Relaxed structures from a DFT study of a Si vacancy near the interface of SiO2 on relaxed Si0.75Ge0.25(001)

They can include metastable forms and reference structures, such as a clean host or a free molecule. Learned potentials proposed many of the starting structures, and made any amorphous part.

A periodic cell (Ge24H4O72Si111), relaxed in HSE06:
211
Lattice="10.9898 0 0 0 10.9898 0 0.0872 0.6446 30.3031" pbc="T T T"
H 2.713 8.332 0.101
O 10.582 5.291 0.191
O 10.953 0.33 0.376
O 5.317 9.087 0.442
O 3.528 10.901 0.486
Ge 6.565 1.202 0.607
Ge 1.697 7.314 0.604
Si 4.683 4.704 0.764
Si 6.578 6.236 0.802
Si 9.867 10.183 0.839
Si 0.985 1.511 0.864
Si 9.498 4.352 0.947
Si 5.777 8.222 1.763
Si 2.753 0.384 1.885
Si 2.859 5.691 1.935
Si 5.539 2.891 2.026
Si 0.091 8.491 1.997
Si 8.201 0.221 2.083
Si 10.842 2.949 2.21
Si 8.201 5.615 2.342
Si 1.448 4.305 3.312
Si 4.205 7.102 3.255
Si 6.944 9.679 3.306
Si 1.522 9.833 3.303
Si 4.127 1.594 3.414
Si 9.675 7.127 3.38
Si 9.53 1.553 3.52
Si 6.91 4.111 3.541
Ge 0.042 0.146 4.744
Ge 5.588 0.125 4.729
Ge 5.48 5.629 4.701
Ge 0.063 5.669 4.7
Si 2.873 8.465 4.663
Si 2.708 2.942 4.793
Si 8.321 8.458 4.751
Si 8.298 2.891 4.957
Si 4.146 4.253 6.131
Ge 1.505 7.051 6.053
Ge 6.898 7.073 6.067
Si 4.138 9.816 6.107
Si 9.669 4.34 6.182
Si 9.69 9.747 6.166
Ge 7.065 1.435 6.345
Ge 1.235 1.621 6.287
Si 8.279 5.727 7.448
Si 0.084 8.362 7.443
Si 5.51 8.447 7.442
Si 2.768 0.192 7.476
Si 5.549 2.895 7.494
Si 2.816 5.648 7.466
Si 10.757 3.018 7.806
Si 8.575 11.049 7.79
Si 4.147 1.557 8.824
Si 1.423 4.323 8.824
Si 6.988 4.279 8.763
Si 4.161 7.059 8.78
Si 9.655 7.059 8.82
Si 6.94 9.724 8.812
Si 1.414 9.757 8.775
Si 8.666 2.99 9.859
Ge 10.715 11.098 9.878
Si 2.774 2.93 10.148
Ge 5.525 5.622 10.149
Ge 0.069 5.703 10.199
Si 2.833 8.447 10.176
Si 8.243 8.365 10.184
Ge 5.595 11.174 10.157
Ge 1.28 1.547 11.404
Ge 7.164 1.627 11.382
Si 4.152 4.25 11.535
Si 9.689 4.291 11.539
Si 9.601 9.729 11.501
Si 4.197 9.802 11.536
Ge 6.882 7.016 11.588
Ge 1.491 7.057 11.588
Si 5.656 2.981 12.81
Si 2.786 11.174 12.806
Si 0.05 2.953 12.929
Si 8.288 5.622 12.897
Si 5.498 8.424 12.949
Si 10.993 8.403 12.852
Si 8.358 11.156 12.886
Si 2.822 5.589 12.95
Si 4.275 1.585 14.128
Si 1.386 9.788 14.096
Si 9.665 6.973 14.226
Si 6.987 9.753 14.214
Si 9.676 1.582 14.266
Si 6.897 4.366 14.304
Si 4.095 7.038 14.279
Si 1.459 4.248 14.36
Si 2.647 8.412 15.516
Si 2.881 2.815 15.633
Si 8.311 2.993 15.58
Si 8.354 8.383 15.581
Ge 0.099 11.149 15.586
Ge 5.674 11.183 15.556
Ge 0.076 5.71 15.747
Ge 5.499 5.795 15.734
Ge 3.773 10.141 16.632
Si 2.052 0.822 16.768
Si 10.136 9.342 16.79
Si 0.882 7.688 16.926
Si 7.12 1.569 16.951
Si 4.223 4.216 17.007
Ge 9.774 4.115 17.123
Si 6.922 7.24 17.086
H 10.787 3.053 17.57
O 8.332 0.932 17.886
O 7.586 6.111 18.04
O 3.29 5.036 18.123
O 6.338 8.36 18.147
H 3.988 9.747 18.084
Si 5.479 2.617 18.213
O 9.738 9.758 18.341
O 1.875 0.689 18.432
O 4.363 1.483 18.616
O 1.099 7.572 18.578
Si 8.75 5.384 18.884
Si 8.841 10.909 19.036
O 0.896 5.089 19.266
Si 2.93 1.495 19.362
O 2.272 2.946 19.358
Si 2.391 4.52 19.368
O 9.771 6.533 19.426
O 6.054 3.152 19.629
Si 0.38 6.575 19.635
Si 6.472 9.022 19.62
O 7.498 10.259 19.657
O 5.018 9.55 20.132
O 9.721 0.675 20.184
O 8.063 4.702 20.191
Si 6.614 4.194 20.705
O 6.992 7.954 20.735
O 2.995 4.918 20.801
O 5.55 5.4 20.842
O 3.188 1.047 20.88
O 3.801 7.375 20.895
O 0.763 6.875 21.17
Si 4.121 5.879 21.402
Si 4.216 8.859 21.367
Si 10.307 11.324 21.662
O 2.908 9.67 21.829
O 0.906 0.517 21.885
O 10.017 9.761 21.897
O 6.763 3.424 22.105
Si 2.483 11.219 22.075
Si 6.756 8.025 22.341
O 5.295 8.699 22.585
Si 0.458 6.642 22.737
O 9.534 1.193 22.783
O 4.038 5.811 23.009
O 6.865 6.546 22.951
O 10.157 7.512 23.106
O 7.86 8.925 23.073
O 10.948 5.165 23.168
Si 9.463 8.939 23.156
O 3.013 0.633 23.546
Si 6.384 3.076 23.632
O 1.778 6.989 23.615
O 5.035 2.219 23.753
Si 9.107 1.851 24.193
O 7.535 2.134 24.221
Si 3.113 6.313 24.243
O 9.914 3.208 24.394
Si 7.062 5.876 24.409
O 6.263 4.468 24.457
Si 10.053 4.793 24.471
Si 3.957 1.395 24.622
O 8.625 5.539 24.563
O 9.841 9.53 24.575
O 3.914 7.385 25.148
O 2.783 5.039 25.161
O 3.057 2.462 25.423
O 9.408 0.922 25.468
O 6.494 6.926 25.512
O 4.643 11.421 25.744
O 10.827 5.178 25.829
Si 10.056 10.49 25.811
O 0.662 10.627 26.015
Si 3.164 3.868 26.191
Si 5.135 7.512 26.211
O 5.225 9.056 26.692
O 4.603 4.079 26.894
O 9.39 9.865 27.147
Si 4.486 10.458 27.056
O 2.904 10.232 27.295
O 2.159 3.864 27.428
Si 10.574 5.107 27.413
Si 1.43 10.836 27.418
O 4.879 6.606 27.526
O 1.362 1.405 27.767
O 9.08 5.621 27.773
O 10.724 3.585 27.99
Si 5.141 5.087 28.035
O 0.662 6.117 28.097
O 6.704 4.708 28.17
Si 1.188 2.913 28.272
O 0.623 10.006 28.545
O 5.032 11.072 28.476
Si 10.053 9.541 28.584
Si 7.951 5.41 28.903
O 10.084 7.987 28.964
Si 0.286 6.976 29.422
O 4.446 4.938 29.49
O 7.388 6.783 29.595
H 7.325 2.439 29.682
O 9.255 10.323 29.744
O 1.574 2.957 29.832
O 8.563 4.453 30.075
Si 5.064 11.19 30.122

A periodic cell (Ge48H8O144Si223, charge +2), relaxed in HSE06:
423
Lattice="10.9898 10.9898 0 -10.9898 10.9898 0 0.0872 0.6446 30.3031" pbc="T T T"
H -8.264 8.344 0.067
H 2.725 8.345 0.07
O -0.378 5.286 0.18
O -0.375 16.273 0.169
O -0.088 0.364 0.341
O -0.082 11.348 0.341
O -5.698 9.117 0.446
O 5.296 9.119 0.449
O -7.473 10.936 0.414
O 3.521 10.936 0.422
Ge -4.39 12.192 0.541
Ge 1.711 7.318 0.557
Ge 6.599 12.192 0.564
Ge 1.712 18.306 0.554
Si 4.678 4.712 0.719
Si 4.68 15.701 0.724
Si -4.425 17.249 0.747
Si 0.95 1.53 0.827
Si -4.424 6.259 0.753
Si -1.134 10.183 0.802
Si 9.855 10.185 0.803
Si 0.954 12.516 0.823
Si -1.493 4.377 0.921
Si -1.492 15.363 0.907
Si -5.228 8.227 1.74
Si 5.769 8.228 1.742
Si -8.264 11.386 1.806
Si 2.73 11.392 1.811
Si 2.859 5.697 1.901
Si 0.097 8.492 1.944
Si -5.409 13.892 1.936
Si 2.862 16.69 1.901
Si 0.101 19.483 1.94
Si 5.58 13.898 1.956
Si -2.798 11.198 2.056
Si 8.198 11.194 2.073
Si -0.163 2.967 2.194
Si -0.16 13.96 2.182
Si -2.794 5.664 2.294
Si -2.788 16.652 2.279
Si -6.797 7.11 3.24
Si 4.188 7.114 3.232
Si -9.459 9.824 3.242
Si 1.534 9.823 3.239
Si 1.438 4.333 3.276
Si -1.314 7.157 3.342
Si -4.048 9.663 3.277
Si 6.941 9.659 3.292
Si -6.86 12.607 3.265
Si 4.127 12.606 3.283
Si 1.439 15.319 3.271
Si -1.315 18.142 3.332
Si -1.469 1.558 3.491
Si -1.471 12.551 3.469
Si -4.075 15.143 3.46
Si 6.915 15.145 3.483
Ge -5.505 11.098 4.589
Ge 5.502 11.113 4.606
Si 2.785 2.959 4.669
Ge -5.5 5.658 4.685
Ge 0.041 5.693 4.676
Ge 5.49 5.65 4.666
Si -8.142 8.46 4.651
Si -2.673 8.455 4.746
Si 2.848 8.462 4.654
Si 8.341 8.451 4.747
Ge -10.926 11.13 4.671
Ge 0.054 11.136 4.658
Si 2.787 13.971 4.681
Ge 0.054 16.692 4.666
Si -2.722 2.909 4.893
Si -2.725 13.898 4.871
Ge 1.43 1.579 6.084
Si -1.315 4.317 6.128
Si 4.107 4.323 6.084
Ge -4.055 7.04 6.094
Ge 6.91 7.042 6.08
Ge 1.448 7.099 6.064
Si -6.836 9.788 6.079
Si -1.296 9.793 6.112
Si 4.156 9.793 6.072
Ge -4.131 12.474 6.105
Ge 6.865 12.476 6.141
Ge 1.425 12.55 6.078
Si -1.316 15.304 6.099
Si 4.123 15.293 6.11
Ge 1.454 18.086 6.072
Si -1.307 20.78 6.127
Si -5.467 8.44 7.444
Si -5.53 13.879 7.439
Si 0.045 2.947 7.472
Si -2.683 5.663 7.487
Si 2.78 5.677 7.471
Si 0.039 8.433 7.488
Si 5.533 8.451 7.45
Si -2.723 11.129 7.478
Si 8.315 11.143 7.489
Si -8.181 11.152 7.457
Si 2.816 11.164 7.462
Si 5.497 13.921 7.471
Si 0.04 13.973 7.479
Si -2.642 16.661 7.479
Si 2.789 16.673 7.47
Si 0.053 19.422 7.487
Si -1.232 12.441 8.722
Si -4.231 15.406 8.65
Si -1.33 1.573 8.815
Si 1.426 4.293 8.816
Si -6.832 7.07 8.798
Si -1.346 7.062 8.828
Si 4.137 7.092 8.774
Si -9.542 9.786 8.827
Si -4.067 9.761 8.817
Si 1.456 9.779 8.803
Si 6.931 9.781 8.81
Si -6.864 12.557 8.836
Si 4.145 12.56 8.827
Si 1.443 15.282 8.828
Si 6.932 15.256 8.808
Si -1.343 18.064 8.843
Si -2.674 2.932 10.185
Ge 0.018 5.644 10.189
Ge 5.499 5.688 10.204
Si -8.163 8.432 10.184
Si -2.708 8.43 10.182
Si 2.814 8.432 10.21
Ge 0.07 11.157 10.242
Ge 5.549 11.172 10.191
Ge -5.363 11.25 10.176
Si -8.195 13.945 10.188
Si 2.814 13.938 10.191
Ge -0.046 16.562 10.186
Ge 5.527 16.652 10.162
Si -2.713 19.437 10.184
Ge 0.054 22.162 10.197
Ge -3.86 12.744 11.542
Si -1.355 20.778 11.55
Si -1.345 4.268 11.596
Ge 1.436 7.023 11.586
Ge -4.076 7.058 11.588
Si -6.777 9.818 11.566
Si -1.355 9.764 11.557
Si 4.18 9.789 11.575
Ge -9.54 12.592 11.622
Ge 1.475 12.595 11.632
Ge 6.956 12.577 11.616
Si -1.412 15.174 11.64
Si -6.854 15.283 11.58
Si 4.162 15.285 11.572
Ge 1.424 17.993 11.591
Ge -4.073 18.071 11.598
Si -2.702 5.648 12.938
Si -0.008 8.392 12.898
Si -8.109 11.18 12.93
Si -2.61 11.195 12.937
Si -5.385 14.04 12.924
Si -2.738 16.618 12.938
Si -0.018 19.383 12.877
Si 0.044 2.974 13.007
Si 2.788 5.615 12.991
Si -5.478 8.436 12.962
Si 5.495 8.431 12.985
Si 2.874 11.168 12.957
Si 8.339 11.152 12.966
Si 0.041 13.929 13.02
Si 5.557 13.999 12.957
Si 2.797 16.59 12.977
Si 1.388 9.78 14.139
Si 1.398 20.766 14.12
Si -4.006 9.769 14.24
Si -1.33 6.979 14.277
Si 4.075 7.058 14.312
Si 6.982 9.737 14.277
Si -6.686 12.578 14.251
Si 4.266 12.584 14.292
Si 9.662 12.584 14.322
Si -1.316 17.956 14.262
Si 4.084 18.051 14.295
Si 1.447 4.271 14.421
Si -1.314 12.572 14.358
Si 1.452 15.268 14.423
Si -4.117 15.405 14.387
Si 6.885 15.392 14.353
Si -2.644 8.393 15.614
Si 2.638 8.425 15.572
Ge 0.101 11.126 15.639
Ge -5.282 11.18 15.633
Ge 5.692 11.168 15.649
Si -2.692 14.01 15.638
Si 8.294 14.006 15.629
Si -2.644 19.35 15.624
Si 2.649 19.413 15.556
Ge 0.101 22.131 15.601
Si -8.118 13.826 15.696
Si 2.838 13.811 15.731
Ge 0.058 5.716 15.808
Ge 5.462 5.832 15.799
Ge 0.061 16.705 15.802
Ge 5.472 16.808 15.774
Ge 3.763 10.149 16.7
Ge -7.216 10.155 16.67
Si -0.873 9.336 16.841
Si -8.944 11.822 16.795
Si 2.033 11.815 16.836
Si -0.862 20.336 16.816
Si 0.867 7.692 16.969
Si -3.87 12.575 17.009
Si 7.113 12.573 17.002
Si 0.874 18.691 16.956
Si -4.095 7.264 17.115
Si 6.905 7.251 17.136
Si -6.781 15.229 17.07
Si 4.2 15.234 17.062
Ge -1.229 4.124 17.18
Ge -1.224 15.118 17.185
H -0.219 3.057 17.617
H -0.212 14.049 17.613
O -2.634 11.963 17.92
O 8.349 11.969 17.919
O -3.42 6.129 18.049
H -7.016 9.766 18.124
O -3.437 17.093 18.077
O 3.26 5.063 18.162
O -4.663 8.394 18.164
O 6.34 8.389 18.177
H 3.957 9.746 18.151
O 3.269 16.062 18.167
Si -5.524 13.619 18.262
Si 5.458 13.619 18.252
O -1.276 9.768 18.38
O -1.27 20.767 18.354
O -9.136 11.685 18.451
O 1.847 11.674 18.492
O 1.096 7.589 18.613
O -6.654 12.493 18.64
O 4.331 12.493 18.645
O 1.09 18.582 18.601
Si -2.259 5.415 18.914
Si -2.257 16.397 18.928
Si -2.157 10.934 19.073
Si 8.84 10.937 19.061
O 0.864 5.108 19.298
O 0.866 16.102 19.288
O 2.239 2.961 19.368
Si 2.358 4.535 19.404
O -1.238 6.569 19.438
Si -8.09 12.5 19.387
Si 2.902 12.505 19.405
O 2.24 13.955 19.363
Si 2.36 15.529 19.402
O -1.239 17.56 19.437
Si -4.534 9.055 19.642
Si 0.36 6.6 19.666
Si 6.468 9.055 19.652
O -3.519 10.303 19.667
O 7.487 10.299 19.669
O -4.924 14.131 19.671
O 6.053 14.144 19.657
Si 0.361 17.593 19.659
O -5.992 9.572 20.147
O -2.946 4.732 20.214
O 5.011 9.577 20.154
O -1.274 11.687 20.212
O 9.728 11.684 20.2
O -2.931 15.708 20.231
O -4.006 7.983 20.745
Si -4.379 15.191 20.742
Si 6.602 15.198 20.731
O 2.972 4.928 20.83
O 6.993 7.987 20.76
O 2.964 15.915 20.834
O 3.801 7.385 20.886
O -7.841 12.047 20.9
O 3.159 12.069 20.922
O -5.458 16.385 20.852
O 5.524 16.391 20.85
O 3.788 18.373 20.881
O 0.747 6.909 21.193
O 0.751 17.9 21.185
Si 4.108 5.892 21.412
Si -6.795 8.864 21.373
Si 4.202 8.869 21.377
Si 4.1 16.883 21.412
Si -0.705 11.319 21.691
Si 10.282 11.32 21.684
O -8.108 9.667 21.83
O 2.887 9.675 21.823
O -1.004 9.75 21.883
O -10.112 11.494 21.926
O 0.882 11.5 21.924
O -1.018 20.743 21.88
Si -8.533 11.213 22.093
Si 2.46 11.218 22.099
O -4.218 14.424 22.139
O 6.765 14.424 22.125
Si -4.251 8.036 22.352
Si 6.739 8.04 22.366
O -5.719 8.698 22.591
O 5.273 8.706 22.6
Si 0.435 17.644 22.747
Si 0.434 6.654 22.755
O -1.498 12.158 22.811
O 9.489 12.166 22.798
O -4.135 6.549 22.943
O 4.025 5.843 23.017
O 4.023 16.837 23.017
O -4.143 17.541 22.951
O -0.062 5.166 23.148
O -0.867 7.509 23.125
O -3.154 8.934 23.096
O 7.837 8.934 23.117
O -0.062 16.156 23.141
O -0.868 18.498 23.112
Si -1.55 8.943 23.157
Si -1.548 19.933 23.159
O 1.751 7.002 23.634
O -7.987 11.612 23.555
O 3.001 11.604 23.567
Si 6.368 14.074 23.646
O 1.748 17.991 23.631
O 5.026 13.202 23.744
Si -4.618 14.073 23.659
O -5.964 13.208 23.751
Si 3.093 6.33 24.249
Si -1.897 12.841 24.217
Si 9.09 12.842 24.209
Si 3.09 17.32 24.249
O -3.465 13.147 24.27
O 7.524 13.154 24.258
O -1.063 3.195 24.385
Si -0.954 4.783 24.449
Si -3.95 5.874 24.4
O -1.066 14.189 24.382
Si -0.952 15.776 24.444
Si -3.947 16.866 24.407
O -2.394 5.504 24.548
O -4.766 15.47 24.47
O 6.216 15.47 24.457
O -2.389 16.502 24.547
O -1.14 9.56 24.554
Si -7.044 12.386 24.618
Si 3.95 12.384 24.621
O -1.116 20.543 24.553
O 2.768 5.045 25.152
O 3.895 7.399 25.155
O 2.768 16.034 25.151
O 3.89 18.389 25.158
O -7.95 13.451 25.414
O 3.046 13.452 25.416
O -4.508 6.933 25.5
O -1.586 11.922 25.498
O 9.391 11.914 25.485
O -4.504 17.925 25.509
O -6.354 11.425 25.736
O 4.644 11.427 25.741
O -0.177 5.192 25.799
Si -0.931 10.496 25.807
O -0.173 16.183 25.793
Si -0.929 21.487 25.804
O 0.665 10.627 26.016
O 0.664 21.636 26.02
Si 3.149 3.87 26.174
Si -5.864 7.519 26.202
Si 5.126 7.521 26.204
Si 3.152 14.861 26.174
O -5.767 9.061 26.686
O 5.221 9.061 26.692
O -6.4 15.066 26.875
O 4.591 15.069 26.877
Si -6.506 10.461 27.041
Si 4.488 10.464 27.046
O -1.599 9.842 27.13
O -1.598 20.833 27.127
O -8.085 10.242 27.311
O 2.908 10.25 27.313
O 2.145 3.87 27.412
Si -0.431 5.112 27.379
Si -9.561 10.843 27.424
Si 1.427 10.841 27.42
O 2.146 14.859 27.411
Si -0.429 16.107 27.373
O 4.869 6.611 27.517
O 4.875 17.602 27.519
O -1.921 5.634 27.746
O -1.921 16.628 27.737
O -9.633 12.398 27.789
O 1.341 12.398 27.774
O -0.288 3.589 27.955
O -0.288 14.586 27.954
Si -5.863 16.078 28.007
Si 5.129 16.079 28.011
O 0.653 6.114 28.067
O 0.654 17.112 28.057
Si 1.168 2.927 28.25
Si 1.165 13.916 28.243
O -4.301 15.698 28.156
O 6.69 15.696 28.165
O -5.934 11.078 28.45
O 0.617 10.004 28.544
O 5.058 11.081 28.456
O 0.615 20.995 28.545
Si -0.941 9.529 28.566
Si -0.943 20.522 28.565
Si -3.051 5.427 28.872
Si -3.052 16.419 28.862
O -0.908 7.98 28.966
O -0.91 18.972 28.966
Si 0.292 6.969 29.392
Si 0.294 17.962 29.386
O -6.569 15.93 29.46
O 4.422 15.931 29.464
O -3.616 17.798 29.545
O -3.614 6.807 29.552
H -3.578 13.385 29.626
O -1.753 10.31 29.721
O 9.235 10.314 29.721
H 7.416 13.386 29.652
O 1.534 3.003 29.817
O 1.537 13.983 29.81
O -2.435 15.473 30.045
O -2.434 4.485 30.058
Si -5.926 11.208 30.083
Si 5.068 11.211 30.09
